We ran transition-state theory on optB88-vdW//r²SCAN+rVV10 on the reaction O-H* + Ta(NMe2)5 → O-Ta(NMe2)4* + HNMe2 (Ta(NMe2)5 = pentakis(dimethylamido)tantalum) on methyl-functionalized amorphous SiO2 (model of SiOCH) with 2.8 Si-CH3/nm² and 1.4 OH/nm² (1.45 nm² surface unit cell, gas-phase pressure of 10 Pa) (remark: r2SCAN+rVV10 missed its lab check on sticking probabilities; one patch of a glass that a learned potential made; the slab may have a lower form) and found that its log10 of the reverse rate constant in s⁻¹ (250 °C) is 8.6 and its log10 of the reaction probability per collision (250 °C) is 0.0.
We ran transition-state theory on optB88-vdW//r²SCAN+rVV10 on the reaction C4H9* + NH3 → C4H10 + NH2* at a full inhibitor layer of butanethiol (bound by BuSH → C4H9* + S* + ½ H2; 2.7 per nm²) on clean (110) facet of W (1.48 nm² surface unit cell, gas-phase pressure of 10 Pa) (remark: r2SCAN+rVV10 missed its lab check on layers' densities and losses) and found that its log10 of the reverse rate constant in s⁻¹ (250 °C) is -4.9, its Arrhenius activation energy of desorption of the gaseous product (250 °C) is 0.50 eV, its log10 of the rate constant of desorption of the gaseous product in s⁻¹ (250 °C) is 10.8 and its log10 of the reaction probability per collision (250 °C) is -8.1.
When the reaction Ru(EtCp)2 → C14H17Ru* + H* (by C-H scission; Ru(EtCp)2 = bis(ethylcyclopentadienyl)ruthenium) at a full inhibitor layer of aniline (bound by aniline + OH* → C6H6N* + H2O; 3.6 per nm²) on w-CoO(0001) with a bridging OH density of 5.7 × 10¹⁴ cm⁻² (Co native oxide model) (1.40 nm² surface unit cell, gas-phase pressure of 10 Pa) is calculated with transition-state theory on rev-vdW-DF2//r²SCAN+rVV10 (remark: not checked against measurements; an unconfirmed saddle; other bonds change too; this method nearly closes the oxide's gap; with estimated vibrations), the log10 of the reverse rate constant in s⁻¹ (250 °C) is 7.8.
We ran transition-state theory on rev-vdW-DF2//r²SCAN+rVV10 on the reaction RuO4 → RuO3* + O* at a full inhibitor layer of butylphosphonic acid (bound by BuPO3H2 → PC4H10O3* + ½ H2; 5.4 per nm²), less one molecule per cell, on clean (111) facet of Cu (1.48 nm² surface unit cell, gas-phase pressure of 10 Pa) (remark: not checked against measurements; from a constrained structure, not a true saddle; the inhibitors move aside, over an unknown barrier; the reference layer relaxed to a lower form; the top may be a constrained point on the way into the layer; with estimated vibrations) and found that its log10 of the reverse rate constant in s⁻¹ (250 °C) is 5.5.
When the reaction [C6H6N]* + MoCl5 → Cl* + [C6H6N]MoCl4 at a full inhibitor layer of aniline (bound by aniline + OH* → C6H6N* + H2O; 2.7 per nm²) on amorphous TiO2 surface with an OH density of 4.1 nm⁻² (1.46 nm² surface unit cell, gas-phase pressure of 10 Pa) is calculated with transition-state theory on rev-vdW-DF2//r²SCAN+rVV10 (remark: not checked against measurements; from a constrained structure, not a true saddle; in the adsorbed product the ligand only bridges to the surface; one patch of a glass that a learned potential made; the products lie above the transition state; with estimated vibrations), the log10 of the reverse rate constant in s⁻¹ (400 °C) is 11.7.
When the reaction [CH3O]* + Ru(PhEt)(Et-chd) → [CH3O]Ru(PhEt)* + Et-chd (Ru(PhEt)(Et-chd) = (1-ethyl-1,4-cyclohexadiene)(ethylbenzene)ruthenium) at a full inhibitor layer of trimethoxy(propyl)silane (bound by Si(nPr)(OMe)3 → SiC5H13O2* + CH3O*; 1.7 per nm²) on TiN (100), bare (1.78 nm² surface unit cell, gas-phase pressure of 10 Pa) is calculated with transition-state theory on optB88-vdW//r²SCAN+rVV10 (remark: not checked against measurements; a spectator ligand has slipped on or left its metal; from a constrained structure, not a true saddle; with estimated vibrations), the log10 of the reverse rate constant in s⁻¹ (250 °C) is -5.3 and the log10 of the reaction probability per collision (250 °C) is -20.6.
We ran transition-state theory on rev-vdW-DF2//r²SCAN+rVV10 on the reaction O-H* + Hf(OtBu)4 → O-Hf(OtBu)3* + tBuOH (Hf(OtBu)4 = tetrakis(tert-butoxo)hafnium) at a full inhibitor layer of (dimethylamino)trimethylsilane (bound by SiMe3(NMe2) + H* → SiC3H9* + C2H7N; 2.5 per nm²) on amorphous HfO2 surface with an OH density of 6.7 nm⁻² (1.19 nm² surface unit cell, gas-phase pressure of 10 Pa) (remark: not checked against measurements; a surface atom is drawn up, over an unknown barrier; from a constrained structure, not a true saddle; one patch of a glass that a learned potential made; the top may be a constrained point on the way into the layer; with estimated vibrations) and found that its log10 of the reverse rate constant in s⁻¹ (250 °C) is 10.5 and its log10 of the reaction probability per collision (250 °C) is -18.6.
When the reaction O-H* + Ta(NMe2)5 → O-Ta(NMe2)4* + HNMe2 (Ta(NMe2)5 = pentakis(dimethylamido)tantalum) on amorphous Al2O3 surface with an OH density of 7.2 nm⁻² (1.11 nm² surface unit cell, gas-phase pressure of 10 Pa) is calculated with transition-state theory on ωB97M-V//r²SCAN+rVV10 (remark: r2SCAN+rVV10 missed its lab check on sticking probabilities; one patch of a glass that a learned potential made; other bonds change too; the slab has a lower form), the log10 of the reverse rate constant in s⁻¹ (250 °C) is 3.3 and the log10 of the reaction probability per collision (250 °C) is 0.0.
When the reaction AlEt3 → AlEt2* + Et* (AlEt3 = triethylaluminium) at a full inhibitor layer of aniline (bound by aniline → C6H6N* + ½ H2; 1.9 per nm²), less one molecule per cell, on clean (0001) facet of Ru (1.57 nm² surface unit cell, gas-phase pressure of 10 Pa) is calculated with transition-state theory on rev-vdW-DF2//r²SCAN+rVV10 (remark: not checked against measurements; an unconfirmed saddle; with estimated vibrations), the log10 of the reverse rate constant in s⁻¹ (250 °C) is 11.8 and the log10 of the forward rate per site in s⁻¹, ignoring the reverse reaction (250 °C) is 4.3.
We ran transition-state theory on r²SCAN+rVV10 on the reaction H2 → H* + H* on bare Co(0001) (0.84 nm² cell, gas at 10 Pa) (remark: this method missed its lab check on barriers) and found that its log10 of the reverse rate constant in s⁻¹ (250 °C) is 5.4 and its log10 of the reaction probability per collision (250 °C) is 0.0.
We ran transition-state theory on rev-vdW-DF2//r²SCAN+rVV10 on the reaction Hf(NMe2)4 → C8H23HfN4* + H* (by C-H scission; Hf(NMe2)4 = tetrakis(dimethylamido)hafnium) at a full inhibitor layer of ethanol (bound by EtOH → C2H5O* + ½ H2; 4.2 per nm²) on clean (111) facet of Pt (1.67 nm² surface unit cell, gas-phase pressure of 10 Pa) (remark: not checked against measurements; from a constrained structure, not a true saddle; the reference layer relaxed to a lower form; with estimated vibrations) and found that its log10 of the reverse rate constant in s⁻¹ (250 °C) is 8.3 and its log10 of the reaction probability per collision (250 °C) is -4.8.
When the reaction [C4H10N]H* + HfCp(NMe2)3 → [C4H10N]Hf(C5H5)(NMe2)2* + HNMe2 (HfCp(NMe2)3 = (cyclopentadienyl)tris(dimethylamido)hafnium) at a full inhibitor layer of butylamine (bound by BuNH2 → C4H11N*; 1.7 per nm²) on amorphous Si3N4 film surface with NH2 and NH site densities of 4.3 and 4.3 nm⁻², respectively (1.16 nm² surface unit cell, gas-phase pressure of 10 Pa) is calculated with transition-state theory on rev-vdW-DF2//r²SCAN+rVV10 (remark: not checked against measurements; a product has no bond to the surface, and might desorb; an unconfirmed saddle; its edge-sharing tetrahedra may be unusually reactive; one patch of a glass that a learned potential made; other bonds change too; the slab has a lower form; with estimated vibrations), the log10 of the reverse rate constant in s⁻¹ (250 °C) is 10.1.
We ran transition-state theory on optB88-vdW//r²SCAN+rVV10 on the reaction O-H* + Hf(NMe2)4 → O-Hf(NMe2)3* + HNMe2 (with further changes of bonds; Hf(NMe2)4 = tetrakis(dimethylamido)hafnium) on NH2/OH/NH-terminated amorphous Si2N2O (1.7, 3.4 and 3.4 groups/nm², respectively) (1.18 nm² surface unit cell, gas-phase pressure of 10 Pa) (remark: r2SCAN+rVV10 missed its lab check on sticking probabilities; its edge-sharing tetrahedra may be unusually reactive; one patch of a glass that a learned potential made; other bonds change too; the slab has a lower form; with estimated vibrations) and found that its log10 of the reverse rate constant in s⁻¹ (250 °C) is 5.3.
When the reaction O-H* + MoOF4 → O-MoOF3* + HF on Cu2O(100) with a bridging OH density of 5.6 nm⁻², as a model of the native oxide on Cu (1.43 nm² surface unit cell, gas-phase pressure of 10 Pa) is calculated with transition-state theory on HSE06-D3(BJ)//r²SCAN+rVV10 (remark: r2SCAN+rVV10 missed its lab check on sticking probabilities; a lower path may exist; its electronic state is in doubt), the log10 of the reverse rate constant in s⁻¹ (250 °C) is 8.8 and the log10 of the reaction probability per collision (250 °C) is 0.0.
We ran transition-state theory on r²SCAN+rVV10 on the reaction MoO2Cl2 → MoOCl2* + O* at a full inhibitor layer of hexanethiol (bound by HexSH → C6H13* + S* + ½ H2; 2.6 per nm²) on bare Mo(110) (1.54 nm² cell, gas at 10 Pa) (remark: not checked against measurements; from a constrained structure, not a true saddle; other bonds change too; the inhibitors move aside, over an unknown barrier; with estimated vibrations) and found that its log10 of the reverse rate constant in s⁻¹ (400 °C) is 12.4 and its log10 of the forward rate per site in s⁻¹, ignoring the reverse reaction (400 °C) is 4.2.
We ran transition-state theory on ωB97M-V//r²SCAN+rVV10 on the reaction O-H* + Hf(NMe2)4 → O-Hf(NMe2)3* + HNMe2 (Hf(NMe2)4 = tetrakis(dimethylamido)hafnium) at a full inhibitor layer of aniline (bound by aniline + OH* → C6H6N* + H2O; 2.3 per nm²), less one molecule per cell, on hydroxylated m-ZrO2(-111) surface (4.5 bridging OH/nm²) (1.33 nm² surface unit cell, gas-phase pressure of 10 Pa) (remark: not checked against measurements; other bonds change too; with estimated vibrations) and found that its log10 of the reverse rate constant in s⁻¹ (250 °C) is 12.6 and its log10 of the reaction probability per collision (250 °C) is 0.0.
When the reaction OH* + Hacac → acac* + H2O (Hacac = acetylacetone (enol)) on OH-terminated a-WO3 (4.1 OH/nm²) as a model for tungsten native oxide (1.46 nm² surface unit cell, gas-phase pressure of 10 Pa) is calculated with transition-state theory on r²SCAN+rVV10 (remark: this method missed its lab check on sticking probabilities; one patch of a glass that a learned potential made; other bonds change too; with estimated vibrations), the log10 of the reverse rate constant in s⁻¹ (250 °C) is 10.4.